{"formula": "Pd4NiAlP", "sg": "P4/mmm", "case": "Zn substituting for Pd, 1 in 16", "xc": "HISS", "electronic DOS in a window of about ±0.4 eV centered on the Fermi energy [states/eV per atom]": 0.215}